| formula | space group | system | theory | density of states within about 0.2 eV of the Fermi level [states/eV per atom] |
|---|---|---|---|---|
| CaRhFeAsP | No. 44 | +1.5% shear, axes [010] and [001] | MS2 | 0.400 |